Computed values

| Formula | Space group | Case | Method | Remark | Result |
|---|---|---|---|---|---|
| Ti replacing Si at the (131) twin boundary of C54-type TiSi2 | - | 1.37 solute atoms per nm², with a the shortest axis and c the longest | DFT (PBEsol) | not checked against measurements | segregation energy from the same sort of site in bulk TiSi2 (negative if bound) (most stable site) -0.97 eV |
| fluorinated α-Al2O3(0001), with 10.2 F per nm² | - | reaction Al* + 3 F* + HBr(g) → Al vacancy + AlF2Br(g) + HF(g) at a top Al atom (originally bonded to 3 F and 3 O), in a rebuilt form of the surface, 1.37 nm² cell | r2SCAN+rVV10 | this method missed its lab check on which materials etch; the starting site has a lower form; the surface has many rebuilt forms, and lower ones may exist | overall reaction energy per atom removed 4.94 eV |
| W2C | P-31m | H_i, under 1 bar of H2, if no compound forms | PBEsol on rescaled r2SCAN geometries | not checked against measurements | log10 of the solubility in H atoms per host atom (100 °C) -7.7; log10 of the solubility in H atoms per host atom (400 °C) -5.7; log10 of the solubility in H atoms per host atom (800 °C) -4.7 |
| O adatom on Ru(10-15) precovered with 5.9 O atoms per nm² | - | 1.69 nm² cell | RPBE//rev-vdW-DF2 | the same calculation in rev-vdW-DF2 missed its lab check on clean surfaces; the search may have missed a lower arrangement of the layer; the clean surface's cell may differ in width | change in adsorption energy from the clean surface (positive if weaker) 0.87 eV |
| gaseous RhCp(C2H4)(CO) | - | name: carbonyl(cyclopentadienyl)(ethylene)rhodium | ωB97M-V//ωB97X-D3(BJ) | - | change in the cation's energy on relaxing from the neutral's geometry -0.48 eV |
| hydroxylated monoclinic HfO2(001) with a bridging OH coverage of 7.6 per nm², in which 5.7 OH per nm² have been replaced by Br | - | removal of one surface atom as HfBr4(g), 1.05 nm² cell | HSE06//r2SCAN+rVV10 | not checked against measurements; an upper bound | removal energy (at the easiest site found, with any ligands taken from the surface) 2.31 eV |
| wurtzite ZnO with Mg on 8.33% of the cation sites | - | stress-free, one quasi-random Zn44Mg4O48 cell | r2SCAN meta-GGA | not checked against measurements | static permittivity perpendicular to c (at fixed strain) 8.38; static permittivity along c (at fixed strain) 9.27 |
| gas-phase dissociative electron attachment e⁻ + Ni(EtCp)H → NiH + EtCp⁻ | - | - | B2GP-PLYP-D3(BJ)//ωB97X-D3(BJ) | not checked against measurements; spin-contaminated | thermochemical threshold energy at 0 K 1.36 eV |
| a-InGaZnO (In:Ga:Zn = 1:2:1) | - | O atom (bonded to 1 In and 3 Ga; 3.27 Å from the defect) at an O vacancy (charge +2; the missing O was bonded to 1 In and 2 Ga; nearest metals In at 1.8 Å, Ga at 1.9 Å, Ga at 2.2 Å, Ga at 3.5 Å and Zn at 3.7 Å) | r2SCAN meta-GGA | not checked against measurements; a learned potential made the glass; includes a lasting rearrangement of the glass; without the cell's charged background, about 0.2 eV higher per unit of positive charge; with the core hole its sign may differ | initial-state O 1s binding-energy shift (relative to its element's mean in the defect-free film) 0.06 eV; initial-state O 1s binding-energy shift (relative to the same atom without the defect) 0.11 eV |
| ZnInGaO4 | R3m | Si on Ga's site, ordered model, charge +1, no free-carrier scattering, 1e20 defects/cm³, averaged over directions | r2SCAN + T-matrix and Boltzmann transport | this method missed its lab check on dopants that give free carriers; the defect's scattering is probably a little low; the real, disordered material conducts heat much less well | lattice thermal conductivity at 200 K 40.0 W/(m K); lattice thermal conductivity at 400 K 16.5 W/(m K); lattice thermal conductivity at 600 K 10.5 W/(m K) |
| homoepitaxial Mo cluster of 6 atoms on Mo(110) | - | lowest form found, unreacted with the surface | DFT (PBEsol) | the same calculation in r2SCAN+rVV10 missed its lab check | binding energy per atom against isolated adatoms (positive if bound) 0.55 eV; energy to detach one atom as an isolated adatom 1.01 eV; energy per atom relative to the bulk metal 0.65 eV; binding energy per atom against free atoms (positive if bound) 6.47 eV; energy to split into adsorbed clusters of 4 and 2 atoms 0.96 eV; energy to split into adsorbed clusters of 3 and 3 atoms 1.39 eV |
| the gas-phase dissociative electron attachment e⁻ + WHF4 → WHF3 + F⁻ | - | - | ωB97M-V//ωB97X-D3(BJ) | not checked against measurements | thermochemical threshold energy at 0 K 1.55 eV |
| substitutional O on the Se site in freestanding 1T-HfSe2 monolayer | - | - | rev-vdW-DF2 | - | most stable charge with Fermi level in mid gap 0.00 e |
| Ge-I | - | Co_Ge, net spin 0 μB at charge +1 and 1 μB at charge 0 | HSE06 hybrid DFT | may be a broken-symmetry spin state; one charge would lose its carrier to a band; this level is far from its measurements | mass-weighted displacement ΔQ between the charge states (+1/0) 0.88 amu^½ Å; largest displacement of an atom between the charge states (+1/0) 0.02 Å |
| two-atom system of uncharged Cl and Co in free space | - | lowest electronic state found, relative to the separate atoms | scalar-relativistic ωB97M-V | not checked against measurements | interaction energy (1.1 Å apart) 36.68 eV; interaction energy (1.2 Å apart) 22.62 eV; interaction energy (1.3 Å apart) 13.36 eV; interaction energy (1.4 Å apart) 7.173 eV; interaction energy (1.5 Å apart) 2.965 eV; interaction energy (1.6 Å apart) 0.169 eV |
| polar Pca2₁ Hf0.5Zr0.5O2 with anion-site N at 3.12% and charge-compensating O vacancies at 1.56% of the O sites | - | (001) film at 0% biaxial strain, one quasi-random Hf16Zr16O61N2 cell, single domain, axis 1 the long one and 3 along the polarization as counted from fluorite | r2SCAN+rVV10 | not checked against measurements | piezoelectric constant d33,f of a clamped film (along its normal) -2.88 pm/V |